Calculated properties

* Rb2ThSe3 [C2/m]: r²SCAN+rVV10 computed band gap 2.95 eV
* Sr₂CeNpP₄ [#10]: r²SCAN+rVV10 computed band gap 0.57 eV
* CoRh₂Ir [#119]: HSE06 hybrid DFT computed band gap 0.00 eV
* Ba₇AsS₅ [#63]: HSE06 hybrid DFT computed band gap 0.00 eV